Computed values

[r²SCAN with a full core hole] amorphous InGaZnO4, O atom (of a hydroxyl; neighbours Ga at 2.02 Å (which has 5 O), In at 2.28 Å (6 O), In at 2.33 Å (5 O); H at 0.983 Å; 0.98 Å from the defect) at interstitial H (charge +1; as a hydroxyl; nearest metals In at 2.5 Å, In at 2.7 Å, In at 2.7 Å, Ga at 2.7 Å and Ga at 2.8 Å), spectrum broadened by 1 eV, photon energies calibrated using the experimental ZnO peak (remark: not checked against measurements; a learned potential made the glass): oxygen K-edge photoabsorption cross section at peak 1 of 4 = 1.18 Mb, absolute height of the 2nd of 4 peaks in the oxygen K-edge absorption spectrum = 0.98 Mb, maximum cross-section of the 3rd of 4 peaks in the O K-edge absorption spectrum = 1.01 Mb, cross section at the 4th of 4 maxima in the O K-edge XANES = 0.54 Mb